Calculated properties

[PET-OMAD-S (machine-learned potential)] ordered W0.5Mo0.5N [P3m1], Ti incorporated on the W sublattice (Ti_W) (site 2 of 2), substituted fraction x = 1/8: substitution energy = -2.87 eV
[RPBE] ordered W0.75Mo0.25O3 [P4], Nb incorporated on the W sublattice (Nb_W) (site 3 of 3), substituted fraction x = 1/6 (remark: doubtful: it includes the strain energy of another functional's geometry): substitution energy = -0.13 eV
[MACE-MPA-0 (machine-learned potential)] antimony(III) bromide [C2/m], Cl incorporated on the Br sublattice (Cl_Br) (site 2 of 2), substituted fraction x = 1/24 (remark: doubtful: it includes the strain energy of another functional's geometry): substitution energy = -0.22 eV
[LDA] ordered WGe0.5Si1.5 [Fdd2], Ga incorporated on the Si sublattice (Ga_Si) (next to 3 Ge, 2 Si and 5 W), substituted fraction x = 1/12: substitution energy = 0.46 eV
[SevenNet-l3i5 (machine-learned potential)] CdHgSeTe [R3m], As substituting for Se, 1 in 7: substitution energy = 1.01 eV
[PBEsol] ordered Ge0.25Si0.75 [P3m1], P incorporated on the Si sublattice (P_Si) (site 5 of 9), substituted fraction x = 1/27 (remark: doubtful: it includes the strain energy of another functional's geometry): substitution energy = 0.36 eV
[PBEsol] ferroelectric sodium nitrite, Zr incorporated on the Na sublattice (Zr_Na), substituted fraction x = 1/8: substitution energy = -1.30 eV
[PBEsol+D3] ordered Ga0.25In0.75N [P-43m], Mg incorporated on the Ga sublattice (Mg_Ga), substituted fraction x = 1/4 (remark: doubtful: it includes the strain energy of another functional's geometry): substitution energy = 0.55 eV
[PET-MAD-S 1.6 (machine-learned potential)] PdTa2S3Se3, P incorporated on the Se sublattice (P_Se) (site 1 of 3) in a sheet, substituted fraction x = 1/9: substitution energy = 1.45 eV
[r2SCAN] bcc indium metal, substitutional Ag dopant (Ag_In), substituted fraction x = 1/32 (remark: doubtful: it includes the strain energy of another functional's geometry): substitution energy = 0.01 eV
[PBE] Si2CGe [R3m], As incorporated on the Ge sublattice (As_Ge), substituted fraction x = 1/7: substitution energy = -0.06 eV
[AM05] Mg2AgCuAs2 [P-4m2], Ge incorporated on the As sublattice (Ge_As), substituted fraction x = 1/8 (remark: doubtful: it includes the strain energy of another functional's geometry): substitution energy = 0.57 eV
[PET-OMat-S (machine-learned potential)] TaNb2N3 [P-6m2], vanadium incorporated on the Ta sublattice, substituted fraction x = 1/4: substitution energy = 0.18 eV
[BLYP+D3(BJ)] SnSi2CGe2 [P3m1], B substituting for C, 1 in 4 (remark: doubtful: it includes the strain energy of another functional's geometry): substitution energy = -0.65 eV
[PET-OMat-S+D3(BJ) (machine-learned potential)] ordered InSe0.75S0.25 [P3m1], As incorporated on the Se sublattice (As_Se) (site 1 of 3), substituted fraction x = 1/12: substitution energy = 1.45 eV
[PBE+D4] In2AlP2Sb [P3m1], Se incorporated on the P sublattice (Se_P) (next to 1 Al and 3 In), substituted fraction x = 1/8: substitution energy = 0.29 eV